Calculations on a Cl atom (in Cl2MoO; bonded to Mo, and to Ti of the surface; Cl-Mo 2.41 Å, Cl-surface Ti 2.46 Å) of reacted MoOCl4 (split into Cl2Mo (on Si and Ti), O (on Si and Ti) and 2 × Cl (on Ti)) on bare C54-TiSi2(001) (coverage 0.64 per nm²) with r2SCAN+rVV10 (remark: the thin slab distorts; the surface is metastable, as it has a lower form; other products may be lower) yield a height above the topmost non-hydrogen atom of the adsorbate-free surface of 2.5 angstrom.
With r2SCAN+rVV10, we obtain for a C atom (bonded to 3 F and C; C-F 1.33 to 1.36 Å, C-C 1.51 Å) of intact adsorbed hexafluoroacetylacetone (enol) on bare (001) surface of monoclinic HfO2 (coverage 0.95 per nm²) (remark: the surface is metastable, as it has a lower form; at best metastable, as a reacted form is lower; a bond of the surface opens) a height above the topmost non-hydrogen atom of the adsorbate-free surface of 2.5 angstrom.